Simulation summary

SnHfSe₄ (P2/m), S incorporated on the Se sublattice (next to 2 Hf and 1 Sn), 1 in 16 by PET-OMat-S (machine-learned potential) (remark: doubtful: it includes the strain energy of another functional's geometry) → substitution energy -0.26 eV